With DFT (PBEsol), we obtain for HfO8SiTiZr [P2] ((100)-plane biaxial strain: +2%) a volume of 12.1 Å3/atom.